Computed values

Compound; Case; Theory; Remark; net charge on O from ground-state IAO population analysis [e]
SiO2 film on the Si(110) substrate; "O atom (bonded to 1 H at 0.99 Å and 2 Si at 1.74 to 1.88 Å; bonded to the added H; 1.0 Å into the amorphous SiO2 from the interface) at interstitial H (charge +1; 1.3 Å into the amorphous SiO2 from the interface) in a stack"; HSE; one small model of the interface; -0.74